Simulation summary

r²SCAN+rVV10 predicts that the band of the symmetric C-H stretch of CH3 bonded to Si (3 modes per cell) at the reacting site before the step O-SiMe3* + AlCl3 → O-AlCl2* + SiMe3Cl (earlier: SiMe3(NMe2) binds at O-H and loses NMe2 as HNMe2) on α-cristobalite SiO2(101) with 4.9 single silanols per nm² (1.6 nm² cell) (remark: such values missed their lab check in r2SCAN+rVV10) has a harmonic wavenumber (intensity-weighted mean) of 3008 cm-1, an anharmonic wavenumber (Morse estimate) of 2882 cm-1 and a harmonic wavenumber with D in place of H of 2162 cm-1.